Calculations on CH2CHCH* + O* → CH2CHC* + OH* on Rh(111) with rev-vdW-DF2 yield a C-H distance in the transition state (breaking bond) of 1.42 Å, a H-O distance in the transition state (forming bond) of 1.28 Å, a magnitude of the transition state's imaginary frequency (rigid slab) of 1700 cm-1, a net Bader charge on the adsorbate in the transition state of -0.91 e and a zero-point correction to the forward barrier of -0.17 eV.